Simulation summary

| Formula | System | Method | Remark | Result |
|---|---|---|---|---|
| Si$_{2}$H$_{6}$* → SiH$_{3}$SiH$_{2}$* + H* on acac-precovered Ir(211) (1.6 acac/nm²) | 1.82 nm² cell, acac: acetylacetonate | optB88-vdW//rev-vdW-DF2 | the same calculation in rev-vdW-DF2 missed its lab check on clean surfaces' barriers; it may split as it lands; the layer has a lower arrangement that the search missed; the search may have missed a lower arrangement of the layer; the saddle is mainly another motion than the bond's breaking; a reactant or product has no intact minimum | activation energy (E$_{a}$) relative to the adsorbed reactant state 0.05 eV |
| Rh(acac)3* → Rh(CH$_{3}$C(O)CHC(CH$_{2}$)O)(acac)2* + H* on Zn-modified Rh(111) (Zn coverage 15.9 nm⁻²) | 1.57 nm² cell, acac: acetylacetonate | optB88-vdW//rev-vdW-DF2 | the same calculation in rev-vdW-DF2 missed its lab check on clean surfaces' barriers | activation energy (E$_{a}$) relative to the adsorbed reactant state 1.74 eV; E$_{TS}$ relative to the gas-phase reactant 1.02 eV |